Calculated properties

- Ru3CuAl4 (space group Pmmm): AM05 average volume per atom 13.1 Å^3/atom
- LuAuAg (space group I4mm): r2SCAN ρ 13.36 g/cc, mean nearest-neighbor separation 2.943 Å, cell length a 3.645 Å, c lattice constant 8.977 Å, average Lu-site bond length (10 nearest neighbors) 2.982 Å
- CdSiBr6 (space group R-3): r2SCAN formation energy per atom -0.84 eV per atom
- V2MoCrN4 (space group P-6m2), in the unit cell of Ta2MoCrN4: HSE06 computed band gap Eg 0.00 eV